Simulation summary

With r2SCAN, we obtain for K2BiPaO6 in P4/mmm a net magnetic moment of 0.00 μB/atom.
Calculations on Ba4Sb3 in I-43d with r²SCAN+rVV10 yield a shear modulus of 15 GPa and a Young's modulus of 39 GPa.